First-principles data

DFT-HSE06 gives a sheet of MnS5F [P1] (1 layer) a density of states within about 0.2 eV of the Fermi level of 0.247 states/eV per atom, a spin polarisation near the Fermi level of 40.13 % and a largest spin moment on one atom of 4.074 μB.
DFT-HSE06 predicts that vanadium substituting for zirconium in ZrMoO₄ [I4₁/amd, no. 141] (1/4 substitution) has a net spin moment of the cell of 9 μB.
Stillinger-Weber (force field) predicts that Hg4ZnCd5S6Te4 [Cm] has a volume of 27.7 Å³/atom.
rev-vdW-DF2 gives InBr₃ [C2/m, no. 12] a calculated smallest direct gap of 2.343 eV.
DFT-HSE06 gives ordered Hg₀.₇₅Zn₀.₂₅Te [R3m, no. 160] a calculated smallest direct gap of 0.274 eV.
DFT-r2SCAN predicts that Sr_Eu in EuNiSi₂ [Cmcm, no. 63] (1/8 substitution) (remark: not the ground state) has a density of states within about 0.4 eV of the Fermi level of 1.367 states/eV per atom, a spin polarisation near the Fermi level of 70.51 %, a net spin moment of the cell of 47.35 μB and a largest spin moment on one atom of 6.687 μB.
optB88-vdW gives Hᵢ× in Hf₂CrN₃ [Immm, no. 71] (30-atom host supercell) a density of states within about 0.4 eV of the Fermi level of 0.312 states/eV per atom, a spin polarisation near the Fermi level of -14.32 %, a net spin moment of the cell of 11.54 μB and a largest spin moment on one atom of 2.483 μB.
optPBE-vdW gives the (110) facet of Hf₂Nb₂Zn [I4/mmm, no. 139] (7.0 Å slab) a surface energy of 1.93 J/m2.